CaHfBi₂ (No. 166) by r²SCAN+rVV10 -> states at the Fermi level 0.19 per eV per atom
CsKIrF₆ (No. 149) by r²SCAN -> Curie Weiss temperature -0.71 K